First-principles data

Te2AsPI2 (space group Pm) / SCAN+rVV10 / alloy formation enthalpy from the P3m1 parent compounds TeAsI and TePI -5.045 meV per atom